Calculated properties

At the r²SCAN level, tetragonal Ti2CrH2 (space group I4/mmm) shows an electronic density of states near the Fermi level (within about 0.2 eV) of 0.610 states/eV per atom.

At the GFN1-xTB (tight binding) level, tetragonal B5N4Sb (space group I-4m2) shows an electronic density of states near the Fermi level (within about 0.2 eV) of 0.120 states/eV per atom.

According to r2SCAN+SOC, Cu3Au-type Mn3Pt (+1.2% [110] uniaxial strain) has an electronic density of states near the Fermi level (within about 0.2 eV) of 0.541 states/eV per atom, a maximum site-projected spin moment of 3.960 Bohr magnetons and a largest absolute orbital contribution to an atom's magnetic moment of 0.056 Bohr magnetons. As measured, unstrained Mn3Pt (Cu3Au type, Pm-3m) has an ordered moment of 3 μB (for Mn, 77 K, atomically ordered).

At the DFT-LDA level, epsilon-Ti2N (space group P42/mnm) (-2% biaxial strain in the (110) plane) shows an electronic density of states near the Fermi level (within about 0.2 eV) of 0.466 states/eV per atom, a strain energy Es of 17.12 meV/atom and a mean in-plane stress σ∥ (positive = tensile) of -11.84 GPa.

At the HSE level, orthorhombic IrNi5 (space group Cmmm) (-2.25% equibiaxial strain in (010)) (remark: doubtful: the cell isn't fully relaxed) shows an electronic density of states near the Fermi level (within about 0.2 eV) of 0.248 states/eV per atom, an electron spin polarization in an energy window around EF of -3.55 %, a maximum site-projected spin moment of 1.033 Bohr magnetons, a strain energy Es of 8.652 meV/atom and a mean in-plane stress σ∥ (positive = tensile) of -4.573 GPa.

At the r²SCAN level, orthorhombic Cu2Si (space group Immm) shows an electronic density of states near the Fermi level (within about 0.2 eV) of 0.255 states/eV per atom, a mean Fermi velocity ⟨vF⟩ of 8.619 10⁵ m/s, a G_VRH of 47.59 GPa, a Hill-averaged Young's modulus of 128.9 GPa, a Poisson's ratio (Hill) of 0.355 and an isotropic aggregate VP of 5.428 km s⁻¹.

According to BEEF-vdW, cubic TiV2Mo (space group Fm-3m) has an electronic density of states near the Fermi level (within about 0.2 eV) of 1.832 states/eV per atom and a mean Fermi velocity ⟨vF⟩ of 3.441 10⁵ m/s.

According to r²SCAN, orthorhombic NbW (space group Cmmm) (under 10 GPa) has an electronic density of states near the Fermi level (within about 0.2 eV) of 0.584 states/eV per atom, a mean Fermi velocity ⟨vF⟩ of 7.920 10⁵ m/s, a free-carrier plasma energy averaged over all directions of 8.396 eV and a ρ × λ (directional average) of 6.641 10⁻¹⁶ Ω m².

At the TASK level, Pt3Rh (space group Pm-3m) (on the lattice of Mn3Rh) shows an electronic density of states near the Fermi level (within about 0.2 eV) of 1.095 states/eV per atom and a mean Fermi velocity ⟨vF⟩ of 5.575 10⁵ m/s.

According to GGA-PBEsol, Ba2SbZnN (space group P4/mmm) has an electronic density of states near the Fermi level (within about 0.2 eV) of 0.543 states/eV per atom, a G_VRH of 26.13 GPa, a Hill-averaged Young's modulus of 65.59 GPa, an elastic constant C11 of 92.52 GPa, an elastic constant C12 of 13.04 GPa and an elastic constant C13 of 23.20 GPa.

According to LDA (VWN), AgCu2Sn (space group I-4m2) (on the lattice of AgCu2Al) has an electronic density of states near the Fermi level (within about 0.2 eV) of 0.246 states/eV per atom and a mean Fermi velocity ⟨vF⟩ of 10.28 10⁵ m/s.

According to BEEF-vdW, TiSeTe (space group P-3m1) has an electronic density of states near the Fermi level (within about 0.2 eV) of 0.485 states/eV per atom.

At the r²SCAN level, Nd3BaN (space group Pm-3m) shows an electronic density of states near the Fermi level (within about 0.2 eV) of 1.613 states/eV per atom, an electron spin polarization in an energy window around EF of 51.55 % and a maximum site-projected spin moment of 3.111 Bohr magnetons.

According to r²SCAN, tetragonal TiNiCuSi2 (space group I-4m2) has an electronic density of states near the Fermi level (within about 0.2 eV) of 0.370 states/eV per atom.

At the DFT-LDA level, Cu3Au-type NbIr3 (+3% [110] uniaxial strain) shows an electronic density of states near the Fermi level (within about 0.2 eV) of 0.419 states/eV per atom, a mean Fermi velocity ⟨vF⟩ of 6.039 10⁵ m/s, a strain energy Es of 22.19 meV/atom and a σ (uniaxial, tension positive) of 15.44 GPa.

According to r2SCAN+rVV10, D022 NbGa3 (-0.8% [001] uniaxial strain) has an electronic density of states near the Fermi level (within about 0.2 eV) of 0.132 states/eV per atom, a strain energy Es of 0.889 meV/atom and a σ (uniaxial, tension positive) of -2.187 GPa.

According to LAK, infinite-layer SrCuO2 (space group P4/mmm) has an electronic density of states near the Fermi level (within about 0.2 eV) of 0.174 states/eV per atom and a mean Fermi velocity ⟨vF⟩ of 6.893 10⁵ m/s.

At the HSE level, BaAuZn3 (space group I4mm) (remark: doubtful: it relaxed to a cell whose proportions differ from the given one's by over 8%) shows an electronic density of states near the Fermi level (within about 0.2 eV) of 0.476 states/eV per atom.

At the r²SCAN level, orthorhombic Sn5Ge2Si3 (space group Imm2) (-1.6% equibiaxial strain in (100)) shows an electronic density of states near the Fermi level (within about 0.2 eV) of 0.085 states/eV per atom, a strain energy Es of 5.010 meV/atom and a mean in-plane stress σ∥ (positive = tensile) of -1.827 GPa.

At the GGA-PBEsol level, tetragonal ZrAu2 (space group I4/mmm) shows an electronic density of states near the Fermi level (within about 0.2 eV) of 0.543 states/eV per atom, a mean Fermi velocity ⟨vF⟩ of 2.487 10⁵ m/s, a G_VRH of 36.42 GPa, a Hill-averaged Young's modulus of 101.9 GPa, an elastic constant C11 of 179.7 GPa and an elastic constant C12 of 175.9 GPa.

At the r²SCAN level, tetragonal MgSc3Pt2 (space group P4/mmm) shows an electronic density of states near the Fermi level (within about 0.2 eV) of 0.614 states/eV per atom.

At the GGA-PBEsol level, monoclinic Ga2SnTe4 (space group C2/m) shows an electronic density of states near the Fermi level (within about 0.2 eV) of 0.314 states/eV per atom, a G_VRH of 10.71 GPa, a Hill-averaged Young's modulus of 28.43 GPa, a Poisson's ratio (Hill) of 0.327, an isotropic aggregate VP of 2.569 km s⁻¹ and a transverse elastic wave velocity in the polycrystal of 1.303 km s⁻¹.

According to GGA-PBEsol, cubic Nb6GaBi (space group Pm-3) has an electronic density of states near the Fermi level (within about 0.2 eV) of 1.377 states/eV per atom.

At the optB88-vdW level, D019 Ni3Sn (-0.8% equibiaxial strain in (0001)) shows an electronic density of states near the Fermi level (within about 0.2 eV) of 0.603 states/eV per atom, a strain energy Es of 1.595 meV/atom and a mean in-plane stress σ∥ (positive = tensile) of -2.424 GPa.

According to r²SCAN, hexagonal BaNiIn (space group P-6m2) has an electronic density of states near the Fermi level (within about 0.2 eV) of 0.885 states/eV per atom, a mean Fermi velocity ⟨vF⟩ of 3.878 10⁵ m/s, a free-carrier plasma energy averaged over all directions of 4.047 eV, a basal-plane Drude plasma energy ħω_p of 4.439 eV, a Drude plasma frequency for light polarized along c of 3.119 eV and a ρ × λ (directional average) of 16.24 10⁻¹⁶ Ω m².

According to HSEsol+SOC, AuIn (space group P63/mmc) has an electronic density of states near the Fermi level (within about 0.2 eV) of 0.375 states/eV per atom and a mean Fermi velocity ⟨vF⟩ of 11.25 10⁵ m/s.

At the r2SCAN+SOC level, V4Mo (space group R-3m) shows an electronic density of states near the Fermi level (within about 0.2 eV) of 1.378 states/eV per atom.

According to r2SCAN+SOC, tetragonal ScNb2Si2 (space group P4/mbm) has an electronic density of states near the Fermi level (within about 0.2 eV) of 0.422 states/eV per atom.

At the HSE03+SOC level, cubic TaC shows an electronic density of states near the Fermi level (within about 0.2 eV) of 0.263 states/eV per atom and a mean Fermi velocity ⟨vF⟩ of 11.42 10⁵ m/s.

According to GGA-PBEsol, trigonal YHf2N3 (space group P-3m1) (-2% [0001] uniaxial strain) has an electronic density of states near the Fermi level (within about 0.2 eV) of 0.248 states/eV per atom, a strain energy Es of 5.739 meV/atom and a σ (uniaxial, tension positive) of -7.543 GPa.

At the WC+SOC level, NbS (space group P-6m2) (+2% biaxial strain in the (10-10) plane) shows an electronic density of states near the Fermi level (within about 0.2 eV) of 0.664 states/eV per atom and a mean Fermi velocity ⟨vF⟩ of 5.461 10⁵ m/s.

According to SCAN+rVV10, hexagonal YCuIn (space group P63/mmc) has an electronic density of states near the Fermi level (within about 0.2 eV) of 0.508 states/eV per atom.